Simulation summary

| crystal | space group | case | theory | remark | result | experiment |
|---|---|---|---|---|---|---|
| BiSb3S2Se2Te2 | Pm | - | HSE06+D3 | doubtful: the cell and its end members may not have kept one structure | enthalpy of mixing ΔH$_{mix}$ from the P21/m end members Sb$_{2}$SSeTe and Bi$_{2}$SSeTe 12.54 meV atom⁻¹ | - |
| Nb-Pt-Pd compound NbPt$_{4}$Pd$_{2}$ | No. 12 | (110) surface, 10.7 Å thick | optPBE-vdW | - | calculated E$_{g}$ 0.00 eV | - |
| Li2O | Fm-3m | - | LDA | - | calculated widest DOS gap near the Fermi level E$_{F}$ 4.856 eV; calculated electronic gap between occupied and empty levels 4.856 eV | band gap = 8.0 eV (single crystal) |
| platinum niobium telluride PtNb$_{2}$Te$_{6}$ | No. 12 | - | rVV10 | - | formation energy from the elements -0.34 eV atom⁻¹ | - |